## O₂I (space group P2₁/c), neutral V(O) center (site 3 of 4), 24-site supercell, μ_O at the O-rich limit
rVV10 results
defect formation energy: 1.1 eV

## La8RuIrPt2 (space group P2/m), neutral Pt vacancy, 24-atom cell, from the pure elements
r2SCAN+SOC results
remark: doubtful: it includes the strain energy of another functional's geometry
defect formation energy: 2.8 eV

## SnGe11 (space group P-4m2), neutral Ge vacancy (site 4 of 6), 24-atom cell, Ge-rich
LAK results
remark: doubtful: it includes the strain energy of another functional's geometry
defect formation energy: 2.6 eV

## AgS₂ (space group Pa-3), neutral V(S) center, 24-site supercell, μ_S at the S-rich limit
r2SCAN+D4 results
defect formation energy: 1.4 eV

## Ti₃Ag₃S₈ (space group R-3m), neutral Tiᵢ center, 28-atom cell, μi = μi(pure element)
PET-OMat-S (machine-learned potential) results
remark: doubtful: the cells may differ in a second way, such as a distortion that only some of them made, so their differences needn't come from the stated change
defect formation energy: -2.8 eV

## BaSr3Pd (space group Pm-3m), neutral Pd vacancy, 35-atom cell, from the pure elements
MACE-MPA-0 (machine-learned potential) results
defect formation energy: 1.3 eV

## Sr₄Pt₃Ga (space group Pmm2), neutral V(Sr) center (next to 2 Ga and 5 Pt), 32-atom cell, μi = μi(pure element)
BLYP results
remark: doubtful: it includes the strain energy of another functional's geometry
defect formation energy: 1.7 eV

## Hf₂Zr₂TaS₁₀ (space group P-3m1), neutral V(S) center (site 2 of 5), 45-atom cell, μi = μi(pure element)
LDA results
remark: doubtful: it includes the strain energy of another functional's geometry
defect formation energy: 2.5 eV

## Sc₄FeRh₃ (space group I4/mmm), neutral V(Rh) center (site 1 of 2), 32-atom cell, μi = μi(pure element)
HSE06 results
remark: doubtful: it includes the strain energy of another functional's geometry
defect formation energy: 3.8 eV

## Ba₃SrPt₃ (space group R-3), neutral Srᵢ center, 28-atom cell, μi = μi(pure element)
HSE06 results
remark: doubtful: it includes the strain energy of another functional's geometry
defect formation energy: -0.7 eV

## ordered LaFeGe₀.₅Si₀.₅ (space group P4mm), neutral V(Fe) center, 24-atom cell, μi = μi(pure element)
PET-OMat-S (machine-learned potential) results
defect formation energy: 1.0 eV

## ordered MoS₁.₅Te₀.₅ (space group P2/m), neutral V(S) center (site 1 of 3), 24-atom cell, μi = μi(pure element)
rVV10 results
defect formation energy: 3.4 eV

## K₂SiAs₂ (space group Ibam), neutral Hᵢ center, 30-atom cell, μi = μi(pure element)
r2SCAN+D3(BJ) results
remark: doubtful: it includes the strain energy of another functional's geometry
defect formation energy: 1.4 eV

## Ga₆P₃As₂Sb (space group Pm), neutral V(As) center (site 2 of 2), 24-atom cell, μi = μi(pure element)
HSE06 results
remark: doubtful: it includes the strain energy of another functional's geometry
defect formation energy: 3.4 eV

## In2Ga4N5As (space group P3), neutral N vacancy (next to 3 Ga and 1 In), 36-atom cell, from the pure elements
PBEsol results
defect formation energy: 2.8 eV

## K₂NbCl₆ (space group P-3m1), neutral Hᵢ center, 27-atom cell, μi = μi(pure element)
r2SCAN results
remark: doubtful: it includes the strain energy of another functional's geometry
defect formation energy: 0.5 eV

## ordered MoS₀.₅SeTe₀.₅ (space group P-6m2), neutral Mo(Se) center (site 1 of 2), 36-atom cell, μi = μi(pure element)
MACE-MPA-0 (machine-learned potential) results
remark: doubtful: it includes the strain energy of another functional's geometry
defect formation energy: 3.7 eV

## Ge₁₁Si (space group R3), neutral Siᵢ center, 48-site supercell, μ_Si at the Si-rich limit
LDA results
remark: doubtful: it includes the strain energy of another functional's geometry
defect formation energy: 3.2 eV

## Ag₃Zn₃In (space group P6₃/m), neutral V(Ag) center, 28-atom cell, μi = μi(pure element)
MACE-MPA-0 (machine-learned potential) results
defect formation energy: 0.4 eV

## In₆Al₇ (space group R-3m), neutral V(Al) center (6-fold site), 26-site supercell, μ_Al at the Al-rich limit
MACE-MPA-0 (machine-learned potential) results
defect formation energy: 0.3 eV

## La₄InTe₃ (space group I4/mmm), neutral V(Te) center (site 1 of 2), 32-atom cell, μi = μi(pure element)
HSE06 results
remark: doubtful: it includes the strain energy of another functional's geometry
defect formation energy: 4.5 eV

## Sc4In3N7 (space group Imm2), neutral H interstitial, 28-atom cell, from the pure elements
LDA results
remark: doubtful: it includes the strain energy of another functional's geometry
defect formation energy: 0.9 eV

## Ta₂RuPt (space group I4/mmm), neutral Pt(Ta) center, 32-atom cell, μi = μi(pure element)
mBEEF results
remark: doubtful: it includes the strain energy of another functional's geometry
defect formation energy: -0.2 eV

## Zr₂Cr₃Si (space group P6₃/mmc), neutral V(Zr) center, 36-atom cell, μi = μi(pure element)
SevenNet-0 (machine-learned potential) results
defect formation energy: 3.1 eV

## Hf₂TiNbN₄ (space group I-4m2), neutral V(N) center (next to 3 Hf, 1 Nb and 2 Ti), 32-atom cell, μi = μi(pure element)
PBEsol results
remark: doubtful
defect formation energy: 2.8 eV

## GaS (space group Pnnm), neutral V(S) center, 64-site supercell, μ_S at the S-rich limit
HSE06 results
remark: doubtful: it includes the strain energy of another functional's geometry
defect formation energy: 2.9 eV

## SnSi₁₁ (space group P31m), neutral Siᵢ center, 36-site supercell, μ_Sn at the Sn-rich limit
BEEF-vdW results
remark: doubtful: it includes the strain energy of another functional's geometry
defect formation energy: 3.2 eV

## Mg₃Si₂ (space group P4/mbm), neutral Mgᵢ center, 40-site supercell, μ_Si at the Si-rich limit
PET-OMAD-S (machine-learned potential) results
defect formation energy: 1.5 eV

## La2InSi2 (space group P4/mbm), neutral Si vacancy, 30-atom cell, from the pure elements
SevenNet-l3i5 (machine-learned potential) results
defect formation energy: 1.3 eV

## Sr₂Pd₃AsP₂ (space group Immm), neutral Asᵢ center, 32-atom cell, μi = μi(pure element)
rev-vdW-DF2 results
remark: doubtful: it includes the strain energy of another functional's geometry
defect formation energy: 2.1 eV

## CaIr₂Sn₂ (space group P4/nmm), neutral Sn(Ir) center (5-fold site), 30-atom cell, μi = μi(pure element)
PBEsol results
defect formation energy: 0.8 eV

## Y2LuAlO6 (space group R-3), neutral H interstitial, 30-atom cell, from the pure elements
HSE06 results
remark: doubtful: it includes the strain energy of another functional's geometry
defect formation energy: 3.0 eV